Simulation summary

HfTi4N5 in I4/m, (001) surface, 6.5 Å film by PET-OMat-S (machine-learned potential) => surface energy σ 1.1 J m⁻²